Simulation summary

At the DFT (r2SCAN) level, Si on S's site in zinc-blende ZnS (F-43m) shows a d_NN(Si–S) at q = +4 of 2.28 Å, a Δr(Si) from the lattice site, q = +4 of 1.98 Å, a d_NN(Si–Zn) at q = -1 of 2.27 Å and a Δr(Si) from the lattice site, q = -1 of 0.07 Å.